{"formula": "tetragonal WO3", "sg": "P4/nmm, #129", "case": "at 8 GPa", "xc": "DFT (PBE)", "remark": "doubtful: it includes the strain energy of another functional's geometry", "ΔH relative to P4/ncc [meV atom⁻¹]": 36.09}